First-principles data

| crystal | symmetry | system | theory | remark | result |
|---|---|---|---|---|---|
| Bi$_2$Sb$_4$O$_8$BrCl | I4/mmm | cell parameters taken from In$_2$Sb$_4$O$_8$BrCl | rSCAN | - | directional harmonic mean hole mass ⟨1/m$_h$*⟩⁻¹ 0.623 m₀ |
| ScBr$_2$I | C2/m | under biaxial strain of +2.4% in the (001) plane, other dimensions fixed | r2SCAN+D3(BJ) | - | directional harmonic mean hole mass ⟨1/m$_h$*⟩⁻¹ 0.810 m₀; energy difference ΔE with respect to the unstrained lattice 5.343 meV atom⁻¹; avg. in-plane stress (+ = tension) 1.098 GPa |
| As$_2$OS$_2$ | C2/m | - | r2SCAN+D4 | doubtful | directional harmonic mean hole mass ⟨1/m$_h$*⟩⁻¹ 1.033 m₀ |
| C$_4$Cl$_6$ | C2/m | external pressure of 3 GPa | r2SCAN+D3(BJ) | doubtful | directional harmonic mean hole mass ⟨1/m$_h$*⟩⁻¹ 1.446 m₀ |
| XeC$_2$O$_4$F$_2$ | C2/m | external pressure of 6 GPa | SCAN+rVV10 | doubtful | directional harmonic mean hole mass ⟨1/m$_h$*⟩⁻¹ 2.664 m₀ |
| MgCdBe$_2$Se$_4$ | P3m1 | - | WC | - | directional harmonic mean hole mass ⟨1/m$_h$*⟩⁻¹ 0.400 m₀ |
| Pb$_4$H$_8$N$_2$S$_2$ | C2/c | cell parameters taken from Sn$_4$H$_8$N$_2$S$_2$ | r2SCAN+rVV10+SOC | - | directional harmonic mean hole mass ⟨1/m$_h$*⟩⁻¹ 0.853 m₀ |
| AgSbS$_2$ | Pnma | - | r²SCAN | - | directional harmonic mean hole mass ⟨1/m$_h$*⟩⁻¹ 1.443 m₀ |